At the rev-vdW-DF2 level, the band of the Si-O stretch of O bonded to Hf and Si (mixed with the Hf-O stretch of O bonded to Hf and Si; one mode per cell) at the reacting site before the step Hf-O-H* + InMe3 → Hf-O-InMe2* + CH4 (earlier: HfCl4 binds at O-H and loses Cl as HCl, then H2O replaces the grafted group's Cl with OH, releasing HCl (three times)) on α-cristobalite SiO2(101) with a single-silanol density of 4.9 nm⁻² (1.6 nm² per periodic cell) (remark: not checked against measurements) shows an IR intensity per cell with the field normal to the surface of 360 km/mol.